DFT results

According to r²SCAN+rVV10, monoclinic P21/c HfO₂ with 6.25% cation-site Ba doping and 3.12% of O sites vacant for charge compensation (ε_xx = ε_yy = -2% referred to the polar phase's (111) plane, this phase's own lowest-energy orientation, one SQS realization, Hf₃₀Ba₂O₆₂) (remark: the monoclinic phase is strongly distorted) has a mean Bader charge on Ba atoms of 1.54 e, a mean Bader charge on Hf atoms of 2.71 e and a mean Bader charge on O atoms of -1.36 e.

At the r2SCAN meta-GGA level, a Zn atom (bonded to 4 O; 2.84 Å from the defect) at an O vacancy with one H 3.7 Å away (charge -1; as H on metal; the missing O was bonded to 1 In and 2 Zn; the metals nearest to the vacant site are Zn at 1.7 Å, In at 1.8 Å, Zn at 1.8 Å, Zn at 3.0 Å and In at 3.4 Å) in amorphous ternary oxide containing indium and zinc in a mole ratio of 2 to 1 (remark: such values missed their lab check; a learned potential made the glass; it may ionize in a larger cell; metals trap two of the electrons, and in HSE06 such forms are almost never as stable as charge +1) shows a C_Q(⁶⁷Zn) of 22.6 MHz and a quadrupole asymmetry parameter η of 0.49.

At the r²SCAN with semicore states level, the 28 Zn atoms in amorphous In-Ga-Zn-O (In:Ga:Zn = 2:1:2) (defect-free, melt-quenched sample 5) (remark: such values missed their lab check; a learned potential made the glass) shows an avg. ⁶⁷Zn QCC magnitude (C_Q, all sites) of 21.7 MHz, a mean absolute ⁶⁷Zn quadrupolar coupling constant C_Q over the 23 sites coordinated by 4 O atoms of 23.2 MHz and a mean absolute ⁶⁷Zn quadrupolar coupling constant C_Q over the 5 sites coordinated by 5 O atoms of 14.8 MHz.

According to DFT (PBEsol), amorphous-phase Ru₇₂W₁₈N₁₀ (from a melt-quench simulation) (remark: a learned potential made the glass) has a DOS at the Fermi level of 0.85 states/(eV atom).

At the r²SCAN+rVV10 level, the band of the Mo-Cl stretch of Cl bonded to Mo (one mode per cell) at the reacting site after the step MoCl5 → MoCl4* + Cl* on clean monoclinic HfO₂(1̄11) surface (cell area 1.3 nm²) (remark: not checked against measurements; the product may have lower forms) shows an integrated IR absorption intensity per cell, polarised along the surface normal of 70 km/mol.

According to LAK on r²SCAN geometries, an O atom (neighbours Ga at 1.82 Å (which has 4 O), Ga at 1.86 Å (4 O), In at 2.19 Å (5 O); 3.24 Å from the defect) at an O vacancy holding one H (charge -1; as H on metal; the missing O was bonded to 1 In, 1 Ga and 2 Zn; nearest metals Zn at 1.8 Å, Zn at 1.9 Å, Ga at 2.1 Å, In at 2.4 Å and In at 3.4 Å) in amorphous In-Ga-Zn-O (In:Ga:Zn = 2:3:1) (remark: such values missed their lab check; a learned potential made the glass; metals trap two of the electrons, and in HSE06 such forms are almost never as stable as charge +1) has a ¹⁷O quadrupole coupling constant (C_Q) of 4.29 MHz and a quadrupole asymmetry parameter η of 0.65.

According to r2SCAN meta-GGA, an O atom (bonded to 1 In, 1 Ga and 2 Zn; to 1 In, 1 Ga and 1 Zn without the defect; 3.91 Å from the defect) at an O vacancy holding two H (charge 0; as two H on metals; the missing O was bonded to 2 Ga and 1 Zn; nearest metals Ga at 1.7 Å, Zn at 2.6 Å, Ga at 2.6 Å, Ga at 3.1 Å and Ga at 3.1 Å) in amorphous In-Ga-Zn-O (In:Ga:Zn = 1:2:1) (remark: not checked against measurements; a learned potential made the glass; includes a lasting rearrangement of the glass; with the core hole its sign may differ) has an O 1s binding energy shift in the initial-state approximation, relative to the O mean in the pristine film of -0.51 eV and an initial-state O 1s core-level shift (CLS) from the same atom's binding energy in the pristine structure of 0.11 eV.

According to r2SCAN meta-GGA, an O atom (bonded to 2 In and 2 Zn; 3.12 Å from the defect) at an O vacancy (charge 0; the missing O was bonded to 3 In and 1 Zn; nearest metals In at 1.7 Å, Zn at 1.9 Å, In at 2.5 Å, In at 2.6 Å and In at 3.2 Å) in amorphous In-Ga-Zn-O (In:Ga:Zn = 2:1:3) (remark: not checked against measurements; a learned potential made the glass; includes a lasting rearrangement of the glass; with the core hole its sign may differ) has an O 1s binding energy shift in the initial-state approximation, relative to the O mean in the pristine film of 0.33 eV and an initial-state O 1s core-level shift (CLS) from the same atom's binding energy in the pristine structure of 0.10 eV.